Calculated properties

Ni₄V₂Ge₅ [Ibam, #72], +2% [100] uniaxial strain; DFT-r2SCAN; unit cell dimension a 7.121 angstrom; b lattice parameter 16.90 angstrom; c-axis length 5.021 angstrom; crystal density 7.693 g/cc; average nearest-neighbor distance 2.395 angstrom; minimum first-shell distance around Ge 2.331 angstrom